Simulation summary

formula & space group & system & method & remark & density of electronic states g(E) within roughly 0.2 eV on either side of the Fermi level [states/eV per atom] \\
\hline
Ge$_{4}$Si$_{3}$C(11$\bar{2}$0) surface & R3m & film thickness 7.5 Å & PBEsol & doubtful & 0.221 \\